Calculated properties

[DFT-r2SCAN] AlBN2 (Pna21, no. 33): bulk modulus K = 279 GPa
[DFT-r2SCAN] LiCrS2 (Fd-3m, no. 227): crystal density = 3.24 g/cm^3, energy above the convex hull of competing phases = 14 meV per atom, crystal binding energy relative to isolated atoms = 4.03 eV per atom; vs expt.: LiCrS2 (ordered NiAs type, P-3m1): density 3.26 g/cm³ (X-ray density, X-ray diffraction)
[DFT-r2SCAN] LiCrSiO4 (Imma, no. 74): calculated band gap = 3.13 eV
[r2SCAN+rVV10] ScBr2F (Immm, no. 71): crystal density = 3.79 g/cm^3, energy above the convex hull of competing phases = -3 meV per atom, crystal binding energy relative to isolated atoms = 4.75 eV per atom
[DFT-PBE] BiVO4 (I4/mcm, no. 140): crystal density = 6.86 g/cm^3, energy above the convex hull of competing phases = 126 meV per atom, crystal binding energy relative to isolated atoms = 5.25 eV per atom; vs expt.: BiVO4 (pucherite, Pbcn): density 6.57 g/cm³
[DFT-r2SCAN] Pd4BiSb12 (P21): bulk modulus K = 46 GPa
[DFT-r2SCAN] Sr2Ni3Se2 (R-3m, no. 166): magnetic moment per atom = 0.00 Bohr magnetons per atom
[the RPA on formation and cohesion (on PBEsol's orbitals)] MgZrAs2 (R-3m, no. 166): E_coh (RPA) = 4.15 eV per atom
[DFT-r2SCAN] RbSnBr3 (Pnma, no. 62): volume per atom = 37.0 Å^3/atom
[DFT (LDA)] LiCa2Zn (Fm-3m, no. 225): crystal density = 2.61 g/cm^3, density of states at the Fermi level = 0.92 per eV per atom
[r2SCAN+rVV10] NaAcPb2 (Fm-3m, no. 225): magnetic moment per atom = 0.00 Bohr magnetons per atom
[DFT-HSE06] GeAs2Te4 (R-3m, no. 166): calculated band gap = 0.45 eV
[r2SCAN+rVV10] EuB2OF6 (P-1, no. 2): formation energy from the elements = -3.36 eV per atom
[DFT-r2SCAN] KPt2Zn2 (I4/mmm, no. 139): volume per atom = 19.8 Å^3/atom
[DFT-r2SCAN] TaV2Si (Ama2, no. 40): highest magnetic moment on any atom = 0.31 μ_B, saturation magnetization = 0.18 T, magnitude of the spin polarization at the Fermi level = 39 %, energy of the lowest non-ferromagnetic order relative to the ferromagnetic state = 7 meV per magnetic atom
[r2SCAN+rVV10] half-Heusler LiMgBi (F-43m, no. 216): crystal density = 5.21 g/cm^3, energy above the convex hull of competing phases = 179 meV per atom, crystal binding energy relative to isolated atoms = 2.34 eV per atom
[DFT-HSE06] HfZrI6 (P31m): volume per atom = 46.1 Å^3/atom
[DFT-PBE] Zr5Ta3C7 (Cm): volume per atom = 13.0 Å^3/atom
[DFT-r2SCAN] Ti4FeGeSb2 (I4/mcm): highest magnetic moment on any atom = 2.79 μ_B, saturation magnetization = 0.00 T, magnitude of the spin polarization at the Fermi level = 0.0 %, energy of the lowest non-ferromagnetic order relative to the ferromagnetic state = -9 meV per magnetic atom
[a learned potential, which relaxed it where DFT didn't] Fe4Ti3O12 (P1, no. 1): volume after relaxation with a machine-learning potential only = 10.51 Å^3/atom, MLIP formation energy of the MLIP-relaxed structure = -2.397 eV per atom
[DFT-r2SCAN] CsOCN (Ima2, no. 46): volume per atom = 21.3 Å^3/atom
[r2SCAN+U] Rb3K2Fe2F9 (C2/c, no. 15): crystal density = 3.70 g/cm^3, energy above the convex hull of competing phases = 25 meV per atom
[r2SCAN+rVV10] CsCl-type HfCo: crystal density = 12.53 g/cm^3, crystal binding energy relative to isolated atoms = 6.25 eV per atom, density of states at the Fermi level = 0.382 per eV per atom
[DFT-r2SCAN] Hf3TeS5 (P3m1): formation energy from the elements = -1.65 eV per atom